First-principles data

orthorhombic ordered Zr₀.₅Ti₀.₅Si in Pmn2₁, #31, +1% (001) biaxial strain by DFT (PBEsol) → DOS within ~0.2 eV of EF 0.289 states/eV per atom, strain energy 2.699 meV/atom, mean in-plane stress σ∥ (positive = tensile) 3.160 GPa
HfGe₃Se₆S₂, 2D sheet by DFT (PBE) → DOS within ~0.2 eV of EF 0.259 states/eV per atom
trigonal HfCrCN in P3m1, #156 by rSCAN → DOS within ~0.2 eV of EF 0.393 states/eV per atom, average Fermi velocity 3.173 10⁵ m/s
Sn2HF in P-4m2, at 6 GPa by DFT (PBEsol) → DOS within ~0.2 eV of EF 0.323 states/eV per atom
tetragonal ordered Mg₀.₅Cd₀.₂₅Zn₀.₂₅Se in P4/mmm, #123, -0.75% (110) biaxial strain by DFT (PBE) (remark: doubtful) → DOS within ~0.2 eV of EF 0.108 states/eV per atom
hexagonal MgSc₇ in P6̄m2, #187, +2.4% (0001) biaxial strain, out-of-plane dimension fixed by LAK → DOS within ~0.2 eV of EF 1.775 states/eV per atom
trigonal BAlAsBi in P3m1, #156 by r2SCAN meta-GGA → DOS within ~0.2 eV of EF 0.351 states/eV per atom, average Fermi velocity 9.227 10⁵ m/s
hexagonal TiMoS₄ in P6̄m2, #187 by BLYP (remark: doubtful) → DOS within ~0.2 eV of EF 0.186 states/eV per atom
tetragonal CuPbO₂ in P4mm, #99 by r2SCAN+rVV10 (remark: doubtful) → DOS within ~0.2 eV of EF 0.221 states/eV per atom
CoAl in R-3m by DFT (PBE) → DOS within ~0.2 eV of EF 0.902 states/eV per atom, average Fermi velocity 3.328 10⁵ m/s, spin polarization ratio near the Fermi energy -41.79 %, largest single-site spin moment (m_max) 0.763 μB, relative energy E_rel vs. the CsCl-type polymorph 348.1 meV/atom
C54 titanium disilicide in Fddd, #70, +3.6% (001) biaxial strain by WC → DOS within ~0.2 eV of EF 0.358 states/eV per atom
trigonal Ge₂Ga₂S₅ in P3̄m1, #164 by DFT-LDA → DOS within ~0.2 eV of EF 0.133 states/eV per atom
hexagonal scandium monoarsenide in P6₃/mmc, #194, NiAs-type starting geometry by DFT (PBEsol) → DOS within ~0.2 eV of EF 0.188 states/eV per atom, E − E_rocksalt 88.05 meV/atom
Hf2P3I3 in Pm, +1.6% biaxial strain in the (001) plane, other dimensions held by PBE+D3(BJ) → DOS within ~0.2 eV of EF 0.192 states/eV per atom, strain energy 3.561 meV/atom, mean in-plane stress σ∥ (positive = tensile) 1.378 GPa
monoclinic Ag₂In₃ in C2/m, #12, pressure: 2 GPa by rVV10 (remark: doubtful: the k-mesh, or the interpolation on it, may be too coarse) → DOS within ~0.2 eV of EF 0.356 states/eV per atom
RuCo2Si6 in P-3m1, +3% uniaxial strain along [0001] by WC → DOS within ~0.2 eV of EF 0.328 states/eV per atom
Ti4CrN5 in I4/m by DFT (PBEsol) → DOS within ~0.2 eV of EF 0.449 states/eV per atom, spin polarization ratio near the Fermi energy 5.83 %, largest single-site spin moment (m_max) 1.754 μB
trigonal HfReS₂Se₂ in P3m1, #156 by r2SCAN+rVV10 → DOS within ~0.2 eV of EF 0.496 states/eV per atom
TaVS5 in I4mm, at 3 GPa by DFT (PBE) → DOS within ~0.2 eV of EF 0.534 states/eV per atom
trigonal Pt₃SSe₅ in P3m1, #156, +2% (0001) biaxial strain by PBE+D3(BJ) → DOS within ~0.2 eV of EF 0.225 states/eV per atom, strain energy 8.818 meV/atom, mean in-plane stress σ∥ (positive = tensile) 3.769 GPa
hexagonal Ti₃Co₃GeSi₂ in P6̄, #174 by WC → DOS within ~0.2 eV of EF 0.779 states/eV per atom
orthorhombic ordered TiGa₀.₅Al₀.₅ in Cmmm, #65 by DFT (PBE) → DOS within ~0.2 eV of EF 0.857 states/eV per atom, average Fermi velocity 3.224 10⁵ m/s, Hill-averaged shear modulus GH 70.94 GPa, VRH Young's modulus 176.8 GPa, ν_VRH 0.246, longitudinal sound velocity vl (polycrystalline) 6.487 km s⁻¹
Ta2NbWC4 in P-6m2, -2% biaxial strain in the (0001) plane by DFT (PBEsol) → DOS within ~0.2 eV of EF 0.623 states/eV per atom, strain energy 20.45 meV/atom, mean in-plane stress σ∥ (positive = tensile) -15.10 GPa
trigonal NbWSSe₃ in P3m1, #156, -3% (0001) biaxial strain by GFN1-xTB (tight binding) → DOS within ~0.2 eV of EF 0.823 states/eV per atom, strain energy 14.38 meV/atom, mean in-plane stress σ∥ (positive = tensile) -4.133 GPa
tetragonal Hf₂ZrCN₂ in I4/mmm, #139, -2.4% (001) biaxial strain by WC → DOS within ~0.2 eV of EF 0.228 states/eV per atom
hexagonal Mg₆AlSn in P6̄m2, #187, +2.25% (112̄0) biaxial strain by rev-vdW-DF2 → DOS within ~0.2 eV of EF 0.391 states/eV per atom
CsCl-type MgPd in Pm3̄m, #221, uniaxial strain ε = +1% along [001] by AM05 → DOS within ~0.2 eV of EF 0.409 states/eV per atom, strain energy -0.451 meV/atom, uniaxial stress (+ tensile, − compressive) -0.251 GPa
LaNiInGa in Cmmm by PW91 → DOS within ~0.2 eV of EF 0.748 states/eV per atom
Ta5Mo3 in R32 by r2SCAN meta-GGA → DOS within ~0.2 eV of EF 0.949 states/eV per atom
orthorhombic AgNSe₂ in Imm2, #44 by PBE+D3(BJ) → DOS within ~0.2 eV of EF 0.498 states/eV per atom, average Fermi velocity 4.782 10⁵ m/s
GeS in P-6m2 by AM05 → DOS within ~0.2 eV of EF 0.302 states/eV per atom, average Fermi velocity 7.423 10⁵ m/s
tetragonal copper thiogallate in P4/mmm, #123, ε = -2.4% along [001], all other strain components zero by PBEsol+D3 → DOS within ~0.2 eV of EF 0.360 states/eV per atom, average Fermi velocity 7.128 10⁵ m/s